With r2SCAN+rVV10, we obtain for CsAuBrCl2 [I4/mmm] a net magnetic moment μ of 0.00 μ_B/atom.

With vdW-DF3-opt2, we obtain for Cl2O [I4_1/amd, #141] a net magnetic moment μ of 0.00 μ_B/atom.

Calculations on PdCaH [P2_13, #198] with r2SCAN meta-GGA yield a net magnetic moment μ of 0.00 μ_B/atom.

Calculations on Pd3Si [R-3c] with DFT (PBEsol) yield a net magnetic moment μ of 0.00 μ_B/atom.